Calculated properties

The (101) surface plane of TbRu2Ge2 in I4/mmm, No. 139 (outermost layer half a layer of Tb, subsurface Ru) was studied in DFT-r2SCAN, where its tensile surface stress averaged over directions equals 0.4 N/m. Within r²SCAN+rVV10, the (0001) surface plane of CaMg2Sb2 in P-3m1, No. 164 (outermost layer Mg, subsurface Sb) is found to have a tensile surface stress averaged over directions of 0.2 N/m. Within DFT-r2SCAN, the (100) surface of Cs2Na3TlO4 in P21/c (ending in Na over Na and 2 Cs) is found to have a tensile surface stress averaged over directions of 0.5 N/m. Within DFT-r2SCAN, the (111) surface plane of Ti3AlC in Pm-3m, No. 221 (outermost layer half a layer of C, subsurface Ti3Al) is found to have a tensile surface stress averaged over directions of 1.5 N/m. The (10-11) surface plane of Ni3Pd2 in R-3m, No. 166 (outermost layer Ni, subsurface Pd, Ni and Pd) was studied in DFT-r2SCAN, where its tensile surface stress averaged over directions equals 1.4 N/m. The (011) surface plane of Zr3GaC in Cmcm, No. 63 (outermost layer Zr, subsurface Zr and Zr) was studied in DFT-r2SCAN, where its tensile surface stress averaged over directions equals 1.9 N/m. The (110) surface plane of PtSbS in P2_13, No. 198 (outermost layer S, subsurface Pt2SbS) was studied in DFT-r2SCAN, where its tensile surface stress averaged over directions equals 1.0 N/m. The (001) surface plane of Zr3Ge in P4_2/n, No. 86 (outermost layer Zr, subsurface Zr and ZrGe) was studied in DFT-r2SCAN, where its tensile surface stress averaged over directions equals 1.6 N/m.